With MACE-MPA-0 (machine-learned potential), we obtain for rock-salt LuS (Fm-3m) a highest phonon frequency at q = 0 for the cell used in the calculation of 269.9 cm^-1. With SevenNet-0 (machine-learned potential), we obtain for Bi₂O₂IBr (Pmn2₁) a highest phonon frequency at q = 0 for the cell used in the calculation of 487.4 cm^-1. With SevenNet-0 (machine-learned potential), we obtain for Ru9Hg3B2C (P-3m1) (remark: doubtful: it relaxed to a cell whose proportions differ from the given one's by over 8%) a highest phonon frequency at q = 0 for the cell used in the calculation of 574.9 cm^-1 and a mixing energy relative to Ru₃HgC and Ru₃HgB in the Pm3̄m structure of -21.94 meV/atom. With DFT (PBE), we obtain for zinc-blende AlP a highest phonon frequency at q = 0 for the cell used in the calculation of 426.6 cm^-1. With PET-MAD-S 1.6 (machine-learned potential), we obtain for AlInB2N4 (Cm) a highest phonon frequency at q = 0 for the cell used in the calculation of 1217 cm^-1. Calculations on AgNa₃O (Pm3̄m) with DFT (PBEsol) yield a highest phonon frequency at q = 0 for the cell used in the calculation of 342.1 cm^-1. With DFT (PBEsol), we obtain for hexagonal LaH₃O₃ (P6₃/m) a highest phonon frequency at q = 0 for the cell used in the calculation of 3662 cm^-1. Calculations on Si2CGe (R3m) with MACE-MPA-0 (machine-learned potential) yield a highest phonon frequency at q = 0 for the cell used in the calculation of 662.2 cm^-1. With GFN1-xTB (tight binding), we obtain for Ga₄SbP₃ (P4̄3m) a highest phonon frequency at q = 0 for the cell used in the calculation of 294.5 cm^-1. With DFT-LDA, we obtain for chalcopyrite MgGeAs₂ a highest phonon frequency at q = 0 for the cell used in the calculation of 298.9 cm^-1. Calculations on zinc-blende CdSe with WC yield a highest phonon frequency at q = 0 for the cell used in the calculation of 194.6 cm^-1. Calculations on Ta₂SrBaN₂O₄ (I4̄2m) with MACE-MPA-0 (machine-learned potential) yield a highest phonon frequency at q = 0 for the cell used in the calculation of 858.2 cm^-1. Calculations on Cd₄TeSe₃ (P4̄3m) with r2SCAN meta-GGA yield a highest phonon frequency at q = 0 for the cell used in the calculation of 173.2 cm^-1 and a mixing energy relative to CdTe and CdSe in the F4̄3m structure of 11.71 meV/atom. Calculations on TiZrPbSrO₆ (I4̄) with DFT (PBE) yield a highest phonon frequency at q = 0 for the cell used in the calculation of 770.8 cm^-1. With MACE-MPA-0 (machine-learned potential), we obtain for Cd₄Te₃Se (P4̄3m) a highest phonon frequency at q = 0 for the cell used in the calculation of 149.0 cm^-1 and a mixing energy relative to CdTe and CdSe in the F4̄3m structure of 10.93 meV/atom. Calculations on SnZrSrBaO₆ (I4/mmm) with MACE-MPA-0 (machine-learned potential) yield a highest phonon frequency at q = 0 for the cell used in the calculation of 785.4 cm^-1. With MACE-MPA-0 (machine-learned potential), we obtain for K3B2Ta2NbO12 (Amm2) a highest phonon frequency at q = 0 for the cell used in the calculation of 1279 cm^-1 and a mixing energy relative to K₃B₂Ta₃O₁₂ and K₃B₂Nb₃O₁₂ in the P6̄2m structure of 0.464 meV/atom. With DFT (PBEsol), we obtain for Ga₂O₃ (R3m) a highest phonon frequency at q = 0 for the cell used in the calculation of 743.9 cm^-1. Calculations on zinc-blende SiGe (F-43m) with LAK yield a highest phonon frequency at q = 0 for the cell used in the calculation of 411.6 cm^-1. Calculations on Hf2TeSO10 (Pmc21) with SevenNet-l3i5 (machine-learned potential) yield a highest phonon frequency at q = 0 for the cell used in the calculation of 1052 cm^-1. Calculations on Fe3Cu (Pm-3m) with PET-OMat-S (machine-learned potential) yield a highest phonon frequency at q = 0 for the cell used in the calculation of 286.5 cm^-1 and a mixing enthalpy (reference states: Fe and Cu, both in space group Fm3̄m) of 45.57 meV/atom. Calculations on Ag6AsNO8 (P23) with SevenNet-0 (machine-learned potential) yield a highest phonon frequency at q = 0 for the cell used in the calculation of 747.7 cm^-1. Calculations on GaAl₄P₄Sb (Cm) with GFN1-xTB (tight binding) yield a highest phonon frequency at q = 0 for the cell used in the calculation of 427.8 cm^-1 and a mixing energy relative to Ga₅P₄Sb and Al₅P₄Sb in the Imm2 structure of -28.46 meV/atom. Calculations on In₃AlCu₂Ni₂ (I4mm) with SevenNet-0 (machine-learned potential) yield a highest phonon frequency at q = 0 for the cell used in the calculation of 244.7 cm^-1 and a mixing energy relative to NiCuAl₂ and NiCuIn₂ in the P4/mmm structure of 10.73 meV/atom.